Calculated properties

Crystal; Case; Functional; Remark; Result
unsupported (010) nanosheet comprising 4 cationic layers of orthorhombic Pca21-HfO2; clean slab with relaxed in-plane lattice vectors, areas from the initial (as-cut) cell, polar axis along [001]; HSE06 on r²SCAN+rVV10 geometries; "not checked against measurements; the k-mesh can miss a band edge"; "ionization energy averaged over both surfaces 8.24 eV; electron affinity E_vac − EC (avg. of both sides) 2.91 eV; theoretical Eg (counting any surface states) 5.33 eV"
unsupported 5-cation-layer ZrO2 (111) slab cleaved from the centrosymmetric orthorhombic Pbcn phase; indexed with a = 5.0 Å, b = 5.6 Å, c = 5.2 Å, 2 × (O → NH) per 48 Å² on each surface; one-shot HSE06 on r²SCAN+rVV10 orbitals and geometries; "not checked against measurements; the Pbcn crystal isn't quite a minimum; it may have no barrier to the lower form; sensitive to the arrangement of H; only metastable; the k-mesh can miss a band edge"; "ionization energy averaged over both surfaces 6.49 eV; electron affinity E_vac − EC (avg. of both sides) 2.05 eV; theoretical Eg (counting any surface states) 4.43 eV"
t-Hf0.5Zr0.5O2 (100) slab in vacuum (P42/nmc, 8 cation layers); indices based on a 3.6 × 3.6 × 5.2 Å unit cell, layered Hf/Zr ordering, 2 adsorbed H2O per face, 37 Å² surface cell; one-shot HSE06 on r²SCAN+rVV10 orbitals and geometries; "this method missed its lab check; sensitive to the arrangement of H; the k-mesh can miss a band edge"; mean bulk-based ionization potential (IP) of the top and bottom surfaces 6.31 eV